crystal & symmetry & case & method & remark & substitutional energy [eV] \\
\hline
La2TiRh4Si3 & C222 & Pb substituting for Si (4-fold site), 1 in 9 & DFT-LDA & doubtful: it includes the strain energy of another functional's geometry & 1.65 \\